PET-OMat-S (machine-learned potential) predicts that Mo₂N [#141] has a lowest optical phonon at the zone centre (negative if imaginary) of -65.75 cm⁻¹.
LDA gives ZnSeO₄ [#88] a lowest optical phonon at the zone centre (negative if imaginary) of 68.80 cm⁻¹.
PET-MAD-S 1.6 (machine-learned potential) gives Ag4Al3 [Immm] (+2% biaxial strain in the (001) plane) a lowest optical phonon at the zone centre (negative if imaginary) of 38.82 cm⁻¹.
r2SCAN predicts that Ra₃CaO₄ [#65] has a lowest optical phonon at the zone centre (negative if imaginary) of -135.0 cm⁻¹, a mean electronic relative permittivity of 3.954 and a long-wavelength refractive index (mean over directions) of 1.988.
MACE-MPA-0 (machine-learned potential) gives IrO2 [P42/mnm] (+2.25% shear strain between [100] and [001]) a lowest optical phonon at the zone centre (negative if imaginary) of 131.8 cm⁻¹.
PBEsol predicts that NaInTe2 [P-3m1] has a lowest optical phonon at the zone centre (negative if imaginary) of 75.23 cm⁻¹, a mean lattice thermal conductivity at 300 K of 1.048 W/(m K), a lattice thermal conductivity across the c axis at 300 K of 1.210 W/(m K), a lattice thermal conductivity along the c axis at 300 K of 0.724 W/(m K) and a mean lattice thermal conductivity at 300 K with a single isotope of each element of 1.051 W/(m K).
MACE-MPA-0 (machine-learned potential) gives fct FePt (pressurized to 12 GPa) a lowest optical phonon at the zone centre (negative if imaginary) of 180.6 cm⁻¹.
PET-OMat-S (machine-learned potential) predicts that Sn₂CGe [#115] has a lowest optical phonon at the zone centre (negative if imaginary) of 41.45 cm⁻¹.
r²SCAN+rVV10 gives NiS2 [P-3m1] (on the lattice of NiSe2) a lowest optical phonon at the zone centre (negative if imaginary) of 215.1 cm⁻¹.
r2SCAN gives LaNiAl₃ [#119] (lattice fixed to that of LaNiGa₃) a lowest optical phonon at the zone centre (negative if imaginary) of 51.86 cm⁻¹.
PBEsol predicts that Ba₂Ta₂O₇ [#74] (+3.6% [001]/[010] shear strain) has a lowest optical phonon at the zone centre (negative if imaginary) of -55.96 cm⁻¹, a mean electronic relative permittivity of 5.003 and a long-wavelength refractive index (mean over directions) of 2.237.
r2SCAN gives NaCaIrH₆ [#216] a lowest optical phonon at the zone centre (negative if imaginary) of 162.9 cm⁻¹, a mean electronic relative permittivity of 3.658, a long-wavelength refractive index (mean over directions) of 1.913 and a birefringence (extraordinary less ordinary index) of 0.000.
r2SCAN gives W₂C [#166] a lowest optical phonon at the zone centre (negative if imaginary) of 110.1 cm⁻¹, a resistivity from phonons at 300 K (in the basal plane) of 12.69 μΩ cm, a resistivity from phonons at 300 K (along c) of 18.34 μΩ cm, an electron-phonon coupling constant λ of 0.536 and an electrons' mean free path at 300 K of 6.318 nm. Experiment gives W2C (phase not stated) a resistivity of 80 μΩ cm. Experiment gives W2C (α) a resistivity of 80 μΩ cm (298 K).
BEEF-vdW gives VAsO₅ [#129] a lowest optical phonon at the zone centre (negative if imaginary) of -58.50 cm⁻¹.
HSE06 predicts that ScZr₂Si [#119] (lattice fixed to that of ScZr₂Al) has a lowest optical phonon at the zone centre (negative if imaginary) of 107.1 cm⁻¹.
MACE-MPA-0 (machine-learned potential) gives AgCdAsO₄ [#82] a lowest optical phonon at the zone centre (negative if imaginary) of 27.99 cm⁻¹.